First-principles data

| crystal | space group | case | theory | remark | result |
|---|---|---|---|---|---|
| Y3CuO6 | P-1 | substitutional vanadium on the copper site, in equilibrium with the host's decomposition products | r²SCAN with HSE06 band edges | further charges may be stable | formation energy (charge +2, Fermi level at VBM) -0.16 eV; formation energy (charge +1, Fermi level at VBM) 1.02 eV |
| titanium disilicide | Fddd | interstitial fluorine (F_{i}) diffusion, C54 | r²SCAN | - | migration energy along [3 0 -1] 0.33 eV; Em in the (0 1 0) plane (upper bound) 0.48 eV; upper-bound migration barrier for 3D percolation 0.57 eV |
| h-BN | P63/mmc | As on N's site, in the growth that favours it most | r²SCAN+rVV10 with HSE06 band edges | - | formation energy ΔEf with the Fermi level at the center of the bandgap 4.19 eV |
| LaBiCu2O2S2 | P4mm | Sn on Bi's site | r²SCAN with HSE06 band edges | - | ε(0/1-) − Ev 0.02 eV; Ec − ε(0/1-) 1.40 eV |